DFT results

At the r2SCAN+rVV10 level, a C atom (bonded to 3 H and Al; one of 2 alike) of intact adsorbed AlMe2Cl on pristine copper (111) substrate (surface concentration Γ = 1.14 nm⁻²) shows a minimum C–H bond length of 1.09 Å, a longest C–H bond length of 1.10 Å, a C-Al bond distance of 1.97 Å and a z coordinate relative to the highest non-hydrogen atom of the slab without adsorbate of 3.0 Å.
At the rev-vdW-DF2 on r2SCAN+rVV10 geometries level, the reaction B-N + H2 → B-H + H-N of one molecule with one B-N bond in sp²-bonded a-BN (one typical bond, r = 1.45 Å, θ(B–N–B) = 116°/130° to it, nearest neighbors of attacked B: 3 N, of leaving N: 3 B) (remark: the same calculation in r2SCAN+rVV10 missed its lab check on reaction energies; the glass is a bond-switching model; the attacked bond doesn't fully break) shows an E(product) − E(empty glass) − E(free molecule) of 0.16 eV.
According to r2SCAN with HSE06 band edges + a polaron self-interaction correction, bismuth incorporated on the lead sublattice in lead zirconium titanium oxide Pb2ZrTiO6 in R3m (3a site, 9-fold coordinated by O, average neighbour distance 2.77 Å, at the chemical potentials giving the lowest formation energy, μ_Bi = 0 eV and μ_Pb = -0.34 eV referenced to the elements) (remark: a lower state may be missing; not checked against measurements) has a formation energy E_f of the defect with charge 0 for a Fermi level at the top of the valence band of 1.42 eV.
At the ωB97X-D3(BJ) level, gaseous CrO2Cl2 (name: dichlorodioxochromium) shows a distance between the central Cr atom and a coordinating O atom of 1.529 Å, a distance between the central Cr atom and a coordinating Cl atom of 2.106 Å, a Cl-Cr-Cl bond angle of 111 °, a Cl–Cr–O interatomic angle of 109 ° and an O-Cr-O bond angle of 109 °.
At the RPBE ΔSCF on r2SCAN+rVV10 geometries level, an N atom (bonded to 2 C and Zr, and to Ti of the surface; N-C 1.46 to 1.47 Å, N-Zr 2.33 Å, N-surface Ti 2.26 Å; one of 2 alike) of intact adsorbed ZrCp(NMe2)3 on bare TiN (100) substrate (surface concentration Γ = 0.86 nm⁻²) (remark: its lab check passed, but had no case like this; the hole is probably overscreened in this small cell) shows a N 1s BE (vs. EF, one-point calibration to experiment) of 398.95 eV and a N 1s core-level shift with respect to the substrate line of 1.73 eV.
At the ωB97M-V/C-PCM//B3LYP-D4 level, the aqueous cleavage of the Ti-N bond of Ti(OH)3-NHTi(OH)3 (a cluster model of the oxidised surface of a nitride of Ti) by two HF (route starting with metal binding of the new group, in 1 M pre-associated etchant with 3 extra explicit solvent waters) (remark: this method missed its lab check; rough, as its top isn't a saddle; the metal has fewer neighbors than in many solids, so may react far more easily than its film; the metal may hold too few waters; ωB97M-V's barriers on metals are below measured ones; forms with a further bridge, which can be much lower, were left out) shows a Gibbs free energy barrier at 25 °C (largest rise from the reactants or any preceding minimum) of 38.8 kJ mol⁻¹ and a log10 of the per-bond transition state theory rate in s⁻¹ at 25 °C with 1 M preformed etchant complex of 6.0.
At the r2SCAN on HSE06 geometries level, interstitial carbon complexed with fluorine at an interstitial site in 4H-SiC (4H polytype, charge -2, spin 1/2, about Cs symmetry, nucleus: Si with 4 C at 1.80 to 1.93 Å and 1 F at 1.91 Å, 1.8 Å from the atom with the most spin, mean of 2 alike) (remark: the isotropic part lacks core polarization) shows an isotropic ²⁹Si hyperfine parameter A_iso of -30.1 MHz and a ²⁹Si anisotropic hyperfine parameter b (with A∥ = a + 2b) of -3.95 MHz.
According to ωB97M-V//r2SCAN+rVV10, Si2H6 on a clean silicon (100) surface, p(2×2) reconstruction with asymmetric (buckled) dimers (coverage 0.85 per nm², reacted: split into 2 × SiH3 (on Si), 1 Si-Si bond opened) (remark: the same calculation in r2SCAN+rVV10 missed its lab check; other products may be lower) has a ΔE_ads, reactive, from the gas phase (exothermic < 0) of -2.68 eV.
At the transition-state theory on optB88-vdW//r2SCAN+rVV10 level, dichlorobis(cyclopentadienyl)hafnium adsorbed on a full inhibitor layer of acetylacetone (enol) (bound by Hacac → C5H7O2* + ½ H2; 2.7 per nm²), less one molecule per cell, on clean (110) surface of tungsten (1.48 nm² slab cell, gas phase at 10 Pa) (remark: not checked against measurements; with estimated vibrations) shows a log10 θeq of the intact molecule at 250 °C, neglecting reactions of 0.0.
According to r²SCAN, boron-doped wurtzite AlN (8.33% of cation sites) ((0001) film, εxx = εyy = -3%, single SQS cell (Al44B4N48), single ferroelectric domain) (remark: not checked against measurements) has a C11 of 489 GPa, a C12 of 192 GPa, a C13 of 115 GPa, a C33 of 468 GPa and a C44 of 116 GPa.
At the r²SCAN level, a Ga atom (bonded to 4 O; 3.70 Å from the defect) at an O vacancy (charge +2; the missing O was bonded to 1 Ga and 2 Zn; nearest metals Ga at 1.9 Å, Zn at 2.9 Å, Ga at 2.9 Å, Zn at 3.0 Å and Zn at 3.1 Å) in amorphous gallium-zinc oxide (2:1 Ga:Zn) (remark: not checked against measurements; a learned potential made the glass; without the cell's charged background, about 0.2 eV higher per unit of positive charge; with the core hole its sign may differ) shows a Ga 1s binding energy shift in the initial-state approximation, relative to the Ga mean in the pristine film of -0.10 eV and an initial-state gallium 1s core-electron binding energy minus that of the same atom without the defect of 0.24 eV.
According to r2SCAN+rVV10 with its own Born charges and ε∞, TiO2 (anatase, 8 f.u. cell, 6 Zr in place of Ti) (one quasi-random supercell, fully relaxed lattice, P-1 symmetry, parent anatase axes a ≤ b, monodomain response at 0 K and fixed strain) (remark: this method missed its lab check) has a static relative permittivity along the a axis of 23.1, a static dielectric constant along b of 25.3 and a static εr along c of 15.9.
According to r2SCAN+rVV10, magnesium-doped wurtzite ZnO (66.7% of cation sites) (stress-free, Mg32Zn16O48 SQS supercell, one configuration) has an average Bader charge of Mg of 1.73 e, an average Bader charge of Zn of 1.26 e and an average Bader charge of O of -1.58 e.
At the r2SCAN+rVV10 level, antipolar orthorhombic Pbca Hf0.5Zr0.5O2 with a germanium cation fraction of 18.8% (stress-free, Hf13Zr13Ge6O64 SQS supercell, one configuration) shows an average Bader charge of Ge of 2.50 e, an average Bader charge of Hf of 2.73 e, an average Bader charge of Zr of 2.69 e and an average Bader charge of O of -1.34 e.
At the r2SCAN (VASP) level, carbon replacing indium at the intrinsic stacking fault on the (111) plane in indium antimonide InSb in F-43m (net charge +1, measured from its energy in the bulk on whichever side of the polar fault is lower in energy) (remark: not checked against measurements; the reference site may not be converged; uncertain by about 0.005 eV from the potential step across the fault) shows a site energy at 0.5 Å from the fault center toward the cation face (hexagonal stacking) of 0.004 eV, a site energy at 3.3 Å from the fault center toward the anion face (hexagonal stacking) of 0.059 eV, a relative energy of the site with local cubic stacking 4.3 Å from the fault midplane on the cation-face side of -0.010 eV and an E_site (cubic stacking, 7.1 Å from the fault midplane toward the anion face) of 0.038 eV.
According to HSE06 on r2SCAN+rVV10 geometries, HfO2 (Pca2₁) doped with Si at 6.25% of the cation sublattice (film orientation (001), biaxial strain 0%, one Hf30Si2O64 SQS, switching path: uniform, via tetragonal) (remark: not checked against measurements; the tetragonal structure is distorted) has a polarization switching barrier of 30.4 meV per formula unit.